Simulation summary

1. Pb4MgSeS4 (I4/m, #87): r²SCAN+rVV10 lowest zone-center optical phonon frequency 45 cm^-1, maximum phonon frequency ω_max at Γ (with NAC) 276 cm^-1, mean polar phonon frequency 59 cm^-1
2. Mg3Nb6O11 (0001) (P-3m1, #164): r²SCAN+rVV10 surface formation energy 1.80 J m-2
3. HfZr5N8 (Cm, #8): r2SCAN volumetric mass density 7.27 g/cc, decomposition energy ΔEd (compound minus competing phases) 27 meV per atom, cohesion energy 7.02 eV per atom
4. niobium oxynitride (NbON) (Pbca, #61), (100)-oriented surface: r²SCAN+rVV10 ionization potential 7.03 eV
5. GaAlN2 (R3m, #160): r2SCAN volumetric mass density 4.75 g/cc, decomposition energy ΔEd (compound minus competing phases) 20 meV per atom, cohesion energy 5.12 eV per atom
6. (BF3)(PF3) (P1, #1), (201)-oriented surface: r²SCAN+rVV10 surface formation energy 0.11 J m-2
7. (SF3)(BF4) (Pnma): HSE06+D3 calculated smallest direct gap 6.84 eV, volumetric mass density 2.37 g/cc, decomposition energy ΔEd (compound minus competing phases) 38 meV per atom
8. Li3Pd4Be16Si (P-43m, #215): r2SCAN incompressibility 130 GPa
9. wurtzite GaAs (P63mc): r²SCANh calculated smallest direct gap 1.50 eV, volumetric mass density 5.31 g/cc, decomposition energy ΔEd (compound minus competing phases) 12 meV per atom; vs measured: GaAs (F-43m): density = 5.32 g/cm³ (semi-insulating); GaAs (zincblende, F-43m): band gap = 1.43 eV
10. Th3Sn2S3 (112) (I4/mmm, #139): r²SCAN+rVV10 work function 3.21 eV
11. Ni2CrWO8 (Amm2, #38): r2SCAN shear modulus of elasticity 51 GPa, Young's modulus (Y) 126 GPa
12. Cs2Cu2GeSe4 (112) (Ibam, #72): r2SCAN surface formation energy 0.20 J m-2
13. K2Mg2(SO4)3 (P213): HSE06 (remark: without LO-TO splitting) highest phonon wavenumber at q = 0 (without LO–TO splitting) 1275 cm^-1
14. GaGeAs (P3m1): r²SCAN+rVV10 mean atomic volume 22.6 Å³ per atom
15. cadmium phosphorus triselenide (Cd2P2Se6) (R-3, #148): rev-vdW-DF2 formation energy from the elements -0.29 eV per atom
16. HfZr2GeO8 (I-42m, #121), temperature: 300: r2SCAN κph ∥ c (300 K, BTE, r2SCAN) 4.28 W m⁻¹ K⁻¹